[HSE06] CaFe2Si2(101) surface in I4/mmm, no. 139, 3.6 Å thick film: work function = 4.94 eV
[MGGAC] TiAuAl(110) surface in I4mm, no. 107, 6.2 Å thick film: work function = 4.40 eV
[r2SCAN+D3(BJ)] YScSi(100) surface in I4/mmm, no. 139, 6.3 Å thick film: work function = 3.35 eV
[r2SCAN] Y4CoPd in C2/c, (001) surface, 10.2 Å film: work function = 2.98 eV
[LDA] Mg3Y3AgZn2(10-10) surface in P-62m, no. 189, 19.4 Å thick film: work function = 2.64 eV
[PBEsol] AgPSe in Pnma, (100) surface, 6.1 Å film: work function = 4.55 eV
[HSE06] GdPd2Si(100) surface in Pnma, no. 62, 3.7 Å thick film: work function = 2.50 eV
[PBEsol] Ag2Cu3 in P4/mmm, (100) surface, 4.2 Å film: work function = 4.34 eV
[r2SCAN] Ni2CuAl4(11-20) surface in R-3m, no. 166, 4.1 Å thick film: work function = 4.70 eV
[PBEsol] MnSb2(001) surface in Pa-3, no. 205, 6.5 Å thick film: work function = 4.55 eV
[PBEsol] Fe4Zn3(001) surface in I4/mmm, no. 139, 10.0 Å thick film: work function = 3.96 eV
[HSE06] CaSc4Pd5(110) surface in P4/mmm, no. 123, 7.0 Å thick film: work function = 3.42 eV
[PBEsol] Ca2Zn3Al(010) surface in Cm, no. 8, 6.7 Å thick film: work function = 3.70 eV
[PBEsol] Co5CuAl6 in Cmmm, (010) surface, 18.2 Å film: work function = 4.80 eV
[HISS] Zr2AgIn in P4/mmm, (110) surface, 6.6 Å film: work function = 3.96 eV
[r2SCAN+rVV10] Rh5NiIn6 in P2/m, (001) surface, 13.7 Å film (remark: doubtful: the k-mesh, or the interpolation on it, may be too coarse): work function = 4.69 eV
[r2SCAN] La3Sb(311) surface in Pm-3m, no. 221, 8.9 Å thick film: work function = 2.76 eV
[optB88-vdW] Ti2WAl(110) surface in P4/mmm, no. 123, 11.4 Å thick film: work function = 4.79 eV
[LDA+SOC] Pt2Cu(001) surface in I4/mmm, no. 139, 16.7 Å thick film: work function = 6.02 eV
[PBEsol] IrSnSe(010) surface in P21/c, no. 14, 9.5 Å thick film: work function = 4.53 eV
[HSE06] MgSc4PdCu2 in R-3m, (11-20) surface, 9.3 Å film: work function = 3.66 eV
[r2SCAN+rVV10] ZrRhPdAl(100) surface in I-4m2, no. 119, 8.3 Å thick film: work function = 4.00 eV
[r2SCAN] ZrInSn(001) surface in Cmcm, no. 63, 10.4 Å thick film: work function = 4.10 eV
[HISS] Y6Au5Sn(010) surface in Cmmm, no. 65, 22.8 Å thick film: work function = 3.47 eV
[HISS] Mg4Pd5Au in P4/mmm, (101) surface, 12.6 Å film: work function = 3.80 eV
[PBEsol] Ru3PtGeSi3(110) surface in P4mm, no. 99, 6.3 Å thick film: work function = 4.92 eV
[PBEsol] La6PtSe5(010) surface in C2/m, no. 12, 6.4 Å thick film (remark: doubtful): work function = 2.81 eV
[HSE06] ScZrN2(110) surface in P4/mmm, no. 123, 9.0 Å thick film (remark: doubtful): work function = 1.85 eV
[vdW-DF2] AgSnCrSe3 in Cmcm, (010) surface, 14.4 Å film: work function = 4.89 eV
[PBEsol] Mg3Y3Pd2Au(10-10) surface in P-62m, no. 189, 19.3 Å thick film: work function = 3.22 eV
[vdW-DF] Zr2Ni2Sn(100) surface in P42/mnm, no. 136, 3.5 Å thick film: work function = 3.31 eV
[r2SCAN+D3(BJ)] Ti2NbGe2(100) surface in P4/mbm, no. 127, 13.6 Å thick film: work function = 4.16 eV